Simulation summary

- MoO₃·H₂O in P1̄: r2SCAN+rVV10 ρ 3.54 g/cm3, energy relative to the most stable decomposition products 23 meV per atom, energy of cohesion 4.79 eV atom⁻¹; vs lab value: density 3.4 g/cm³ (triclinic)
- Li₂Pd₂Sn in R3̄m: DFT-PBE ρ 7.17 g/cm3, energy relative to the most stable decomposition products 22 meV per atom, energy of cohesion 3.32 eV atom⁻¹, DOS at E_F 0.33 per eV per atom